Crystal & System & Method & Remark & Result \\
\hline
F-covered bixbyite In2O3(111) with 3.4 F atoms per nm² & ligand transfer F* + Si(CH3)3(NMe2) → NMe2* + SiF(CH3)3, which hands NMe2 to a top In atom (originally bonded to 3 O and 3 F), 1.78 nm² cell & rev-vdW-DF2//r2SCAN+rVV10 & r2SCAN+rVV10 missed its lab check on barriers; a higher saddle may lie on the way; includes a rearrangement after desorption; the barrier may be largely the molecule's release from another site & maximum energy climb along the path through desorption, from any state to a later one 1.79 eV \\
intermediate in the aqueous oxidation of the Si-Si bond of Si(SiH3)(NH2)(OH)-SiH3 (a cluster model of silicon with nitrogen) by HO2⁻ & 3 further explicit waters, etchant at 1 mol/L, multistep oxidation; at this point: adduct & B3LYP-D4/C-PCM & - & Si–Si_LG distance (LG: leaving group) 2.385 Å \\
Al2O3 (aluminum(III) oxide) & Al primary knock-on atom (PKA), corundum structure, bonded to 6 O, 190-atom cell at 0 K, kicked along [0.05 0.95 -1 -0.04], 38° from pointing at a bonded neighbour, on a line that passes 0.8 Å from the O atom 4.3 Å ahead, one trajectory after a recoil of 17.2 eV & r2SCAN molecular dynamics & - & number of Al lattice sites left unoccupied 1; number of O lattice sites left unoccupied 0.00; total number of atoms left in interstitial, off-lattice or antisite positions 1; number of same-species replacements 0.00; final PKA displacement 2.6 Å \\
amorphous Ga2O3 & O vacancy (charge +1; the missing O was bonded to 3 Ga; nearest metals Ga at 1.7 Å, Ga at 2.1 Å, Ga at 2.4 Å, Ga at 3.2 Å and Ga at 3.4 Å) & HSE & not checked against measurements; a learned potential made the glass & ΔE vs. the mean of the q+1 and q−1 charge states (state q never stable if ΔE > 0) 0.52 eV \\
unsupported (001) nanosheet comprising 6 cationic layers of t-ZrO2 (P42/nmc) & indexed on a 3.6 × 3.6 × 5.2 Å cell, with 1 NH3 taken up on each face per 26 Å² cell & one-shot HSE06 on r2SCAN+rVV10 orbitals and geometries & not checked against measurements & polymorph energy of the bulk from which the slab was cut, measured from the monoclinic (P21/c) bulk 96.6 meV per cation \\
reaction TiCl4(g) + 13 AlH(CH3)2(g) → Al3Ti(s) + 6 Al(CH3)3(g) + 4 Al(CH3)2Cl(g) + 13/2 H2(g) & - & CCSD(T) with measured sublimation enthalpies and rev-vdW-DF2's formation energy of the solid & - & heat of reaction at 298 K (ΔH) -7.95 eV \\
an isolated pair of neutral Ne and Ru atoms & lowest electronic state found, spin-unrestricted & scalar-relativistic r2SCAN & spin-contaminated, so the true ground state's may differ & net number of unpaired spins at a separation of 0.5 Å 2 \\
unsupported (112) nanosheet comprising 8 cationic layers of t-HfO2 (P42/nmc) & indexed on a 3.6 × 3.6 × 5.2 Å cell, with 4 H2O taken up on each face per 36 Å² cell & one-shot HSE06 on r2SCAN+rVV10 orbitals and geometries & not checked against measurements; it may have no barrier to the lower form; some molecules are loosely bound and turn easily; sensitive to the arrangement of H; only metastable & ionization energy shift with respect to the bare film (referenced to the bulk band edge, average of both faces) 0.05 eV \\